K$_2$Ca$_2$I$_5$Br in P1 was studied in PBEsol, where its mean high-frequency relative permittivity equals 3.224 and its n$_{avg}$ (long-wavelength limit, mean over directions) equals 1.795. Sr$_2$Lu$_2$Cu$_2$SeS$_5$ in Cm was studied in PBEsol (remark: doubtful), where its mean high-frequency relative permittivity equals 7.252 and its n$_{avg}$ (long-wavelength limit, mean over directions) equals 2.693. Within r²SCAN+D4, Tl$_3$GaO$_4$Cl$_4$ in Fmm2 is found to have a mean high-frequency relative permittivity of 4.352 and a n$_{avg}$ (long-wavelength limit, mean over directions) of 2.086. K4AuCl3 in Pm-3m was studied in PBEsol, where its mean high-frequency relative permittivity equals 2.750, its n$_{avg}$ (long-wavelength limit, mean over directions) equals 1.658 and its extraordinary minus ordinary refractive index equals 0.000. Th3P4-type Hf$_3$N$_4$ was studied in PBEsol (remark: doubtful), where its mean high-frequency relative permittivity equals 11.66 and its n$_{avg}$ (long-wavelength limit, mean over directions) equals 3.415. Within r²SCAN, MgCd$_2$SeTe$_2$ in Imm2 is found to have a mean high-frequency relative permittivity of 6.287 and a n$_{avg}$ (long-wavelength limit, mean over directions) of 2.507. Within AM05, ordered LiCl$_{0.5}$I$_{0.5}$ in I$\bar{4}$2d (-3% biaxial strain in the (001) plane) is found to have a mean high-frequency relative permittivity of 2.961, a n$_{avg}$ (long-wavelength limit, mean over directions) of 1.721 and an extraordinary minus ordinary refractive index of 0.013. Within PBEsol, MgSiPAs in I2$_1$2$_1$2$_1$ (remark: doubtful) is found to have a mean high-frequency relative permittivity of 9.560, a lattice thermal conductivity at 300 K, averaged over x, y and z of 11.01 W/m-K, a lattice thermal conductivity (κ$_{xx}$ + κ$_{yy}$ + κ$_{zz}$)/3 at 300 K with one isotope per element of 11.13 W/m-K and a n$_{avg}$ (long-wavelength limit, mean over directions) of 3.092. Within r²SCAN+D3(BJ)-ATM, Be3Zn2S5 in R3m is found to have a mean high-frequency relative permittivity of 5.134, a n$_{avg}$ (long-wavelength limit, mean over directions) of 2.266 and an extraordinary minus ordinary refractive index of 0.022. Within HLE16, SrCaZnTeO$_6$ in Cm is found to have a mean high-frequency relative permittivity of 3.611 and a n$_{avg}$ (long-wavelength limit, mean over directions) of 1.900. CuAg$_2$C$_3$N$_3$S$_3$ in Cm was studied in r²SCAN+D4, where its mean high-frequency relative permittivity equals 3.741 and its n$_{avg}$ (long-wavelength limit, mean over directions) equals 1.934. Within r²SCAN+D3(BJ)-ATM, RbCdBiI$_6$ in P312 (at 1.5 GPa) is found to have a mean high-frequency relative permittivity of 4.498, a n$_{avg}$ (long-wavelength limit, mean over directions) of 2.121 and an extraordinary minus ordinary refractive index of -0.177. Ba$_4$Te$_3$O in Pm$\bar{3}$m was studied in r²SCAN+D3(BJ) (remark: doubtful), where its mean high-frequency relative permittivity equals 5.271 and its n$_{avg}$ (long-wavelength limit, mean over directions) equals 2.296. Zn2SeTe in I-42d was studied in r²SCAN, where its mean high-frequency relative permittivity equals 7.205 and its n$_{avg}$ (long-wavelength limit, mean over directions) equals 2.684. Ga4Al2P3As3 in P-4m2 (+4.5% uniaxial strain along [100], other dimensions held) was studied in PBEsol (remark: doubtful), where its mean high-frequency relative permittivity equals 11.47 and its n$_{avg}$ (long-wavelength limit, mean over directions) equals 3.387. Within PBEsol, CuZnVO$_4$ in Cmcm is found to have a mean high-frequency relative permittivity of 6.696 and a n$_{avg}$ (long-wavelength limit, mean over directions) of 2.588. Within PBEsol, BeCu$_2$BrCl$_3$ in Cm is found to have a mean high-frequency relative permittivity of 4.034 and a n$_{avg}$ (long-wavelength limit, mean over directions) of 2.009. AgCd$_2$GaSe$_4$ in I$\bar{4}$2m was studied in r²SCAN+D3(BJ)-ATM (remark: doubtful), where its mean high-frequency relative permittivity equals 7.083 and its n$_{avg}$ (long-wavelength limit, mean over directions) equals 2.662. SrH$_4$O$_2$Br$_2$ in C2/m was studied in PBEsol, where its mean high-frequency relative permittivity equals 2.409 and its n$_{avg}$ (long-wavelength limit, mean over directions) equals 1.552. Within PBEsol, orthorhombic AgAlO$_2$ (+4.5% uniaxial strain along [001]) (remark: doubtful) is found to have a mean high-frequency relative permittivity of 4.612 and a n$_{avg}$ (long-wavelength limit, mean over directions) of 2.148. Within PBEsol, TaRuAs in F$\bar{4}$3m (remark: doubtful) is found to have a mean high-frequency relative permittivity of 19.95 and a n$_{avg}$ (long-wavelength limit, mean over directions) of 4.467. Within r²SCAN, MgZrF$_6$ in C2/m (remark: doubtful: the cell's symmetry or starting geometry may have kept it from a lower structure) is found to have a mean high-frequency relative permittivity of 1.957. Within PBEsol, Lu$_3$CuAg$_2$O$_6$ in C2/m is found to have a mean high-frequency relative permittivity of 5.358 and a n$_{avg}$ (long-wavelength limit, mean over directions) of 2.315. Within PBEsol, IrBiS in P2$_1$3 (remark: doubtful) is found to have a mean high-frequency relative permittivity of 23.07 and a n$_{avg}$ (long-wavelength limit, mean over directions) of 4.803. BaCaGe$_4$O$_{10}$ in P1 was studied in r²SCAN+D3(BJ), where its mean high-frequency relative permittivity equals 3.679 and its n$_{avg}$ (long-wavelength limit, mean over directions) equals 1.918. BeCdO$_2$ in P$\bar{4}$m2 was studied in PBEsol (remark: doubtful), where its mean high-frequency relative permittivity equals 5.298 and its n$_{avg}$ (long-wavelength limit, mean over directions) equals 2.302. KTlGeCl$_5$Br in Imm2 was studied in r²SCAN, where its mean high-frequency relative permittivity equals 3.392 and its n$_{avg}$ (long-wavelength limit, mean over directions) equals 1.842. Within r²SCAN, Cd$_2$Zn$_2$SeTe$_3$ in Cm (on the lattice of Mg2Zn2SeTe3) (remark: doubtful) is found to have a mean high-frequency relative permittivity of 7.492 and a n$_{avg}$ (long-wavelength limit, mean over directions) of 2.737. In the lab, CdS (P63mc) shows an electronic permittivity of 5.31 (wurtzite) and a refractive index of 2.5 (visible spectrum). wurtzite CdS was studied in AM05 (remark: doubtful), where its mean high-frequency relative permittivity equals 6.087 and its n$_{avg}$ (long-wavelength limit, mean over directions) equals 2.467. BaGa$_2$Se$_4$ in Cccm was studied in r²SCAN+D4, where its mean high-frequency relative permittivity equals 5.364 and its n$_{avg}$ (long-wavelength limit, mean over directions) equals 2.316. Sc3Al3P2O6 in C2/m was studied in PBEsol (remark: doubtful), where its mean high-frequency relative permittivity equals 8.140 and its n$_{avg}$ (long-wavelength limit, mean over directions) equals 2.853. Within PBEsol, MgCd$_2$Se$_3$ in P3m1 (remark: doubtful) is found to have a mean high-frequency relative permittivity of 6.644 and a n$_{avg}$ (long-wavelength limit, mean over directions) of 2.578.